Simulation summary

At the r2SCAN+D3(BJ) level, monoclinic Y₃Sc₂InN₆ [P2/m, #10] (remark: doubtful: it includes the strain energy of another functional's geometry) shows a mixing energy relative to Sc₅InN₆ and Y₅InN₆ in the P2/m structure of 62.77 meV/atom.